Calculated properties

W4SnB2 [I4/mcm], element: Sn; PET-MAD, harmonic, on a structure that the potential relaxed and DFT didn't; 1D u_rms (Sn, 298 K, ML potential): 0.063 angstrom